Simulation summary

compound	space group	system	theory	result
AlSn3Cu2	Fmm2	-3.6% [010] uniaxial strain, lateral dimensions fixed	MACE-MPA-0 (machine-learned potential)	E(ε) − E(0) 8.208 meV per atom; axial stress under uniaxial loading (tensile positive) -3.815 GPa
Ga2AlPAs2	P3m1	(0001) biaxial strain, ε = -0.75%	PET-OMat-S (machine-learned potential)	E(ε) − E(0) 1.202 meV per atom; direction-averaged in-plane stress σ_ip (positive for tension) -1.163 GPa
zinc blende AlP	F-43m	+2% [110] uniaxial strain, lateral dimensions fixed	PBEsol	E(ε) − E(0) 3.916 meV per atom; axial stress under uniaxial loading (tensile positive) 3.015 GPa
BaZrAsPO8	Cm	-2.4% equibiaxial strain in (001), other strain components zero	PBEsol	E(ε) − E(0) 8.814 meV per atom; direction-averaged in-plane stress σ_ip (positive for tension) -3.956 GPa